HSE06 run on CaSeO4 (Cmce, orthorhombic), S_Se defect, site fraction 1/4 finished: calculated largest energy gap near the Fermi level = 5.968 eV, calculated HOMO-LUMO gap = 5.968 eV
HSE06 run on GeBi2Te4 (R-3m, rhombohedral), Nb_Bi defect, site fraction 1/8 finished: calculated largest energy gap near the Fermi level = 0.697 eV, calculated HOMO-LUMO gap = 0.697 eV, net spin magnetisation per cell = 2 μB, largest local magnetic moment (spin contribution) = 1.435 μB; vs measured: undoped GeBi2Te4 (R-3m): band gap = 0.2 eV (0 K)